Computed values

LiSc<sub>4</sub>O<sub>5</sub> (I4/m) / r²SCAN+rVV10, for the best-conducting or the mean polarisation / energy of the lowest plasmon for the best-conducting or the mean polarisation: 3.29 eV
CsTe<sub>4</sub> (P2<sub>1</sub>/c) / r2SCAN meta-GGA / Debye mean of the sound speeds: 1.26 km/s / highest sound speed in any direction: 2.52 km/s / lowest sound speed in any direction: 0.77 km/s / acoustic impedance of a polycrystal: 10.6 MRayl / least lattice thermal conductivity at 300 K by Cahill's model: 0.20 W/(m K)
SrGa2As2 (P2/m), wavelength: 589 / HSE06 hybrid DFT / refractive index at 589 nm on HSE06's bands: 3.86 / birefringence at 589 nm on HSE06's bands: 0.127
Cd<sub>3</sub>Se<sub>2</sub>S (Cc) / r²SCAN, of the electrons alone, at long wavelengths / birefringence: 0.003 / refractive index: 2.490
Zr<sub>3</sub>N (R-3c), (11-23) facet / r2SCAN meta-GGA / surface energy: 1.84 J/m2
Zr<sub>3</sub>WN<sub>6</sub> (Iba2) / r2SCAN meta-GGA / volume: 12.7 Å³/atom
YScO3 (Ibca) / PBE0 / volume: 13.3 Å³/atom
Zr<sub>6</sub>BN<sub>4</sub> (C2/m) / r2SCAN meta-GGA / computed band gap: 0.00 eV